First-principles data

Task: estimate the DFT-r2SCAN result for W (Im-3m) (tensile axis ∥ [221], all other σ_ij = 0).
Answer: lowest normal-mode frequency of a small supercell at tensile strain ε = 22.5% (centre-of-mass translations omitted, negative for an unstable mode) 1.62 THz

Task: estimate the DFT-r2SCAN result for Cu (Fm-3m) (in biaxial tension in (100), equal strains in the plane, free along its normal).
Answer: lowest phonon frequency at 5% biaxial strain (small-supercell wavevectors, translational modes excluded, negative if imaginary) 2.16 THz

Task: estimate the DFT-r2SCAN result for Al2O3 (R-3c) (corundum-type, [10-1-1] tensile loading, remaining stresses kept at zero).
Answer: lowest normal-mode frequency of a small supercell at tensile strain ε = 8.8% (centre-of-mass translations omitted, negative for an unstable mode) 5.42 THz

Q: What does DFT-r2SCAN give for LiNbO3 (R3c) (LiNbO3 structure, (0001) biaxial tension, equal in-plane strains, zero out-of-plane normal stress) (remark: past the first instability in r2SCAN)?
A: The lowest phonon frequency at 6% biaxial strain (small-supercell wavevectors, translational modes excluded, negative if imaginary) is 3.16 THz and the lowest phonon frequency at 8% biaxial strain (small-supercell wavevectors, translational modes excluded, negative if imaginary) is 0.80 THz.

Task: estimate the DFT-r2SCAN result for Mo (Im-3m) (relaxed [111] tensile loading at a fixed hydrostatic pressure of 4 GPa, with the pressurized crystal as the stress and strain reference).
Answer: lowest normal-mode frequency of a small supercell at tensile strain ε = 22.5% (centre-of-mass translations omitted, negative for an unstable mode) 0.83 THz

Q: What does DFT-r2SCAN give for NiAl (Pm-3m) (under a constant hydrostatic tension of 2 GPa, in tension along [111], other stresses relaxed, stress and strain counted from the hydrostatic state)?
A: The lowest normal-mode frequency of a small supercell at tensile strain ε = 10% (centre-of-mass translations omitted, negative for an unstable mode) is 1.32 THz.

Q: What does DFT-r2SCAN give for InP (F-43m) (under uniaxial compression along [110], all other stress components relaxed)?
A: The min. phonon freq. (12% compressive strain, small-supercell q-points, excl. Γ acoustic modes, imaginary if < 0) is 1.36 THz.

Q: What does DFT-r2SCAN give for TiSi2 (Fddd) (C54 structure, axes b < a < c, in biaxial tension in (010), equal strains in the plane, free along its normal)?
A: The lowest phonon frequency at 6% biaxial strain (small-supercell wavevectors, translational modes excluded, negative if imaginary) is 3.89 THz and the lowest phonon frequency at 8% biaxial strain (small-supercell wavevectors, translational modes excluded, negative if imaginary) is 3.46 THz.